First-principles data

We ran HSE06 on r2SCAN geometries on an O atom (bonded to 3 Ga; to 3 Ga and 1 Zn without the defect; 2.98 Å from the defect) at interstitial H (charge -1; as H on metal; nearest metals Zn at 1.7 Å, In at 1.9 Å, Ga at 3.1 Å, Ga at 3.4 Å and Zn at 3.4 Å) in reduced-density amorphous InGaZnO4 (ρ = 5.53 g cm⁻³) (remark: such values missed their lab check; a learned potential made the glass; usually not the lowest form at this charge) and found that its nuclear quadrupole coupling constant C_Q of ¹⁷O is 4.89 MHz.